Computed values

compound	symmetry	system	functional	quadrupole coupling eQVzz/h of ²⁷Al [MHz]	net spin on the atom (in its Voronoi cell) [electrons]
α-Al2O3	R-3c	Nb on Al's site, charge +1, spin 1/2, about C1 symmetry, nucleus: Al with 6 O at 1.82 to 2.01 Å, 2.87 Å from the atom with the most spin	r²SCAN on HSE06 geometries	-2.48	0.004
w-aluminum nitride	-	Sc–Ti complex (ScAl–TiAl), charge -1, spin 1, about Cs symmetry, nucleus: Al with 4 N at 1.85 to 1.92 Å, 3.27 Å from the atom with the most spin, mean of 2 alike	PBEsol on HSE06 geometries	-4.36	0.007